First-principles data

According to PBEsol, rhombohedral BaSrS2O8 (R-3) has a V/N of 14 Å3/atom.

According to PET-OMat-S (machine-learned potential), MgCo5 (P-62m) has a min. optical phonon freq. at Γ (imag. as negative) of 115.9 cm⁻¹.

According to r2SCAN+rVV10, trigonal V2ZrS5Te (P3m1) has a V/N of 21 Å3/atom.

At the PBEsol level, orthorhombic CoNiCu (Imm2) shows a net spin moment of 0.8 μ_B/atom.

At the HSE06 level, rhombohedral Sc2OSeF2 (R-3m) shows a calculated band gap Eg of 2.6 eV.

At the r2SCAN level, Nb5Ge (Cmmm) shows a near-Fermi-level density of states (DOS, window half-width ≈ 0.2 eV) of 0.757 states/eV per atom, a direction-averaged Drude plasma frequency of 3.706 eV and a ρ0λ averaged over transport directions of 14.38 10⁻¹⁶ Ω m².

At the r2SCAN level, MoAs2 (C2/m) (at 10 GPa) shows a bulk modulus B of 196 GPa.

At the r2SCAN level, rhombohedral Sc5AlSb6 (R3) shows a V/N of 31 Å3/atom.